crystal  system  functional  transition-state entropy at 298 K and 1 bar (relative to the separated reactants, singlet path, step 2 of 2) [J/(mol K)]  zero-point contribution to the transition-state enthalpy (relative to the separated reactants, singlet path, step 2 of 2) [kJ/mol]
gas-phase reaction MoH2Cp2 + Si(CH3)(OSiH3)3 → MoH2(CH3)Cp + Si(OSiH3)3(cyclo[CHCHCHCHCH])  second reactant: a molecular model of a methyl; surface modeled: a low-k organosilicate  ωB97X-D3(BJ)  -225.1  8.2